Computed values

With r2SCAN+rVV10//rev-vdW-DF2, we obtain for CH3CH2OH on Ir(111) in the presence of preadsorbed EtCp (1.9 ligands/nm²) (1.61 nm² cell) (remark: the same calculation in rev-vdW-DF2 missed its lab check on clean surfaces; the clean surface's cell may differ in width; it binds differently on the clean surface) an adsorption energy penalty vs. the clean surface (positive = weaker binding) of 0.25 eV.